compound	space group	functional	result
Zr3NiAu2Al3	P-62m	DFT (r2SCAN)	real part of the relative permittivity at 633 nm 2.6; ε_2 at 633 nm 24
HfCuSr2S5	Cmc2_1	DFT (r2SCAN)	orbital-resolved DOS at E_F for Sr 4d (eV⁻¹ per Sr atom) 0.035; orbital-resolved DOS at E_F for Cu 3d (eV⁻¹ per Cu atom) 0.81; orbital-resolved DOS at E_F for Hf 5d (eV⁻¹ per Hf atom) 0.078; orbital-resolved DOS at E_F for S 3p (eV⁻¹ per S atom) 0.39
AgCaSr	I4mm	DFT (r2SCAN)	volume-specific absorption cross-section σ_abs/V of a small sphere in H₂O (400–700 nm) 60 μm²/μm³; volume-specific absorption cross-section σ_abs/V of a small sphere in H₂O (700–1350 nm) 6.0 μm²/μm³
Ti3RhIr2	P4/mmm	DFT (r2SCAN)	number of electrons in occupied 3d states per Ti atom 2.8; centroid of the occupied Ti 3d PDOS (E_F = 0) -2.80 eV; number of electrons in occupied 4d states per Rh atom 8.3; centroid of the occupied Rh 4d PDOS (E_F = 0) -3.36 eV; number of electrons in occupied 5d states per Ir atom 8.0; centroid of the occupied Ir 5d PDOS (E_F = 0) -3.75 eV
CuIrRh4	C2/m	DFT (r2SCAN)	cohesive energy E_c including the spin-orbit interaction 5.19 eV atom⁻¹
GaNaFr2Cl6	Fm-3m	r2SCAN+rVV10	energy spacing of the two uppermost valence bands 0.00 eV
Fe5Si	Cmmm	DFT (r2SCAN)	μ_0M 2.11 T; spin polarisation at the Fermi level -35 %
Ir2ZrHfLa	I-4m2	DFT (r2SCAN)	mean Bader effective charge Q_B of La 1.47 e; mean Bader effective charge Q_B of Hf 1.42 e; mean Bader effective charge Q_B of Zr 1.44 e; mean Bader effective charge Q_B of Ir -2.16 e